First-principles data

1. vacuum-separated ZrO2 (100) slab containing 6 cation layers and constructed from the monoclinic structure (space group P21/c), with 2 H2O taken up on each face per 28 Å² cell: HSE06 on r2SCAN+rVV10 geometries (remark: this method missed its lab check; sensitive to the arrangement of H; the k-mesh can miss a band edge) depth of the bulk valence band maximum below the average of the two surface vacuum levels 7.54 eV
2. vacuum-separated Hf0.5Zr0.5O2 (010) slab containing 6 cation layers and constructed from the monoclinic structure (space group P21/c), Hf and Zr in alternate planes, with 2 HCl taken up on each face per 27 Å² cell: one-shot HSE06 on r2SCAN+rVV10 orbitals and geometries (remark: not checked against measurements; sensitive to the arrangement of H; the k-mesh can miss a band edge) two-surface average ionization energy (IE) 8.54 eV, E_ea averaged over the two sides 3.75 eV, computed band gap E_g (counting any surface states) 4.79 eV